Computed values

Task: estimate the r2SCAN result for KBe2(BO3)F2 [R32] (at 300 K).
Answer: median free path (heat carriers) 4.0 nm, median speed (heat carriers) 3.7 km/s and median lifetime (heat carriers) 1.1 ps

Q: What does r2SCAN+rVV10 give for Al1 Ga1 S3 [Cmc2₁, #36] (at 600 kelvin)?
A: The median free path (heat carriers) is 28 nm, the median speed (heat carriers) is 3.1 km/s and the median lifetime (heat carriers) is 6.5 ps.

Q: What does r2SCAN+rVV10 give for cadmium chloride [R3̄m, #166] (at 300 kelvin)?
A: The median free path (heat carriers) is 18 nm, the median speed (heat carriers) is 2.0 km/s and the median lifetime (heat carriers) is 8.2 ps.

Q: What does r2SCAN give for palladium diarsenide [C2/c, #15] (at 600 kelvin)?
A: The median free path (heat carriers) is 65 nm, the median speed (heat carriers) is 2.4 km/s and the median lifetime (heat carriers) is 22 ps.

Task: estimate the r2SCAN result for zinc orthostannate [P4₁22, #91] (at 600 kelvin).
Answer: median free path (heat carriers) 73 nm, median speed (heat carriers) 3.3 km/s and median lifetime (heat carriers) 19 ps

Task: estimate the r2SCAN+U result for Ba2 Mn1 O6 Ta1 [I4/mmm, #139] (at 600 kelvin).
Answer: median free path (heat carriers) 11 nm, median speed (heat carriers) 3.0 km/s and median lifetime (heat carriers) 4.2 ps

Task: estimate the r2SCAN result for Ge1 Li1 Nd1 O4 [Pbcn, #60] (at 600 kelvin).
Answer: median free path (heat carriers) 14 nm, median speed (heat carriers) 3.1 km/s and median lifetime (heat carriers) 3.7 ps

Q: What does r2SCAN give for titanite-type CaGe2O5 [C2/c] (at 600 K)?
A: The median free path (heat carriers) is 11 nm, the median speed (heat carriers) is 3.8 km/s and the median lifetime (heat carriers) is 2.3 ps.

Q: What does r2SCAN give for magnesium hexafluorotitanate [R3̄, #148] (at 600 kelvin)?
A: The median free path (heat carriers) is 1.5 nm, the median speed (heat carriers) is 2.6 km/s and the median lifetime (heat carriers) is 0.71 ps.

Task: estimate the r2SCAN result for Na2MoO3(SeO3) [P213] (at 300 K).
Answer: median free path (heat carriers) 17 nm, median speed (heat carriers) 2.6 km/s and median lifetime (heat carriers) 6.8 ps

Task: estimate the r2SCAN result for lithium pyroarsenate [P1̄, #2] (at 300 kelvin).
Answer: median free path (heat carriers) 53 nm, median speed (heat carriers) 2.8 km/s and median lifetime (heat carriers) 16 ps

Q: What does r2SCAN give for pyrochlore Sm₂Tc₂O₇ (at 600 kelvin)?
A: The median free path (heat carriers) is 20 nm, the median speed (heat carriers) is 3.2 km/s and the median lifetime (heat carriers) is 5.5 ps.

Task: estimate the r2SCAN+rVV10 result for ordered BaTe₀.₅S₀.₅ [P6₃/mmc, #194] (at 300 kelvin).
Answer: median free path (heat carriers) 19 nm, median speed (heat carriers) 1.7 km/s and median lifetime (heat carriers) 11 ps

Task: estimate the r2SCAN result for Ba3 Ge6 N2 O12 [P3̄, #147] (at 600 kelvin).
Answer: median free path (heat carriers) 5.7 nm, median speed (heat carriers) 2.2 km/s and median lifetime (heat carriers) 2.4 ps

Q: What does r2SCAN+U give for TmVO3 [Pnma] (at 300 K)?
A: The median free path (heat carriers) is 53 nm, the median speed (heat carriers) is 2.8 km/s and the median lifetime (heat carriers) is 16 ps.

Q: What does r2SCAN give for monoclinic Nb₆C₅ (at 600 kelvin)?
A: The median free path (heat carriers) is 48 nm, the median speed (heat carriers) is 2.9 km/s and the median lifetime (heat carriers) is 22 ps.